DFT results

ωB97M-V/SMD//B3LYP-D4 run on scission of the hafnium–oxygen bond of Hf(OH)3-OY(OH)2(H2O), a cluster model of doped or mixed HfO2, by HCl in water, route starting with metal binding of the new group, in 1 M pre-associated etchant with 3 extra explicit solvent waters (remark: this method missed its lab check; the metal has fewer neighbors than in many solids, so may react far more easily than its film; the metal may hold too few waters; ωB97M-V's barriers on metals are below measured ones; forms with a further bridge, which can be much lower, were left out) finished: largest free energy barrier at 25 °C measured from the reactants or any preceding minimum = 64.3 kJ/mol, log10 of the per-bond transition state theory rate in s⁻¹ at 25 °C with 1 M preformed etchant complex = 1.5
DFT (r2SCAN) run on amorphous In-Ga-O with In:Ga = 2:1, O atom (bonded to 2 In and 1 Ga; 3.39 Å from the defect) at interstitial H (charge -1; as a hydroxyl; nearest metals Ga at 2.4 Å, In at 2.6 Å, Ga at 2.8 Å, In at 3.0 Å and In at 3.1 Å) (remark: such values missed their lab check; a learned potential made the glass; metals trap two of the electrons, and in HSE06 such forms are almost never as stable as charge +1) finished: ¹⁷O quadrupolar coupling constant C_Q = 5.82 MHz, electric field gradient asymmetry parameter = 0.85
r2SCAN+rVV10//rev-vdW-DF2 run on conversion of Al(CH3CH(CH2)CH3)3* and RuF5* into Al(CH3CH(CH2)CH3)3F* and RuF4* on aluminum/ruthenium-terminated RuAl(110) (remark: this method puts whole depositions too far uphill; the energy of spin polarization is rev-vdW-DF2's; the slab's lower magnetic state isn't used) finished: reaction energy with each species adsorbed separately = -0.67 eV
RPBE on rescaled r2SCAN geometries run on WC [P-6m2, hexagonal], self-supporting film (orientation (0001), thickness 0.71 nm), 5 atomic layers, W-terminated on both sides, ordered F adlayer of 6.8 atoms/nm² on the top surface finished: electronic density of states D(E_F) per atom of the conducting material = 0.511 states/(eV atom)